C interstitial at the 53° asymmetric GB (12 -10 -2 3)/(-4 -6 10 13) in hcp Ru, site no. 1 of 123 in order of increasing energy from a machine-learning potential, 0.77 solutes per nm² by r2SCAN meta-GGA (remark: not checked against measurements) → impurity segregation energy from the most stable site in the ruthenium bulk (negative if the impurity is bound) -1.56 eV